formula  space group  case  method  remark  isotropic hyperfine interaction with the ²⁹Si nucleus [MHz]  anisotropic ²⁹Si hyperfine constant b (A∥ = a + 2b) [MHz]
Si (silicon)  -  interstitial Ti, charge 0, spin 1, about C3v symmetry, nucleus: Si with 4 Si at 2.33 to 2.36 Å, 4.8 Å from the atom with the most spin, mean of 3 alike  PBEsol on HSE06 geometries  the ground state is unsure; the isotropic part lacks core polarization  -12.5  -0.59
4H-silicon carbide  P6_3mc  complex formed by interstitial F and a B-on-C substitution, 4H polytype, charge -1, spin 1/2, on the quasi-cubic site of C, about Cs symmetry, nucleus: Si with 3 C at 1.88 to 1.90 Å and 1 B at 1.91 Å, 1.91 Å from the atom with the most spin  DD-PBE0 on HSE06 geometries  this charge is never the stable one; the isotropic part lacks core polarization  -28.1  -10.2
alpha-quartz SiO2  P3221  C on Si's site next to interstitial Na, charge 0, spin 1/2, about C1 symmetry, nucleus: Si with 4 O at 1.60 to 1.65 Å, 2.69 Å from the atom with the most spin  r²SCAN on HSE06 geometries  the isotropic part lacks core polarization  -16.2  -1.85
zincblende Si0.5Ge0.5  -  complex formed by a P-on-Si substitution and a P-on-Ge substitution, an ordered alloy, charge +1, spin 1/2, about C3v symmetry, nucleus: Si with 1 P at 2.30 Å and 3 Ge at 2.40 to 2.42 Å, 4.03 Å from the atom with the most spin, mean of 3 alike  PBEsol on HSE06 geometries  the isotropic part lacks core polarization  3.49  -0.92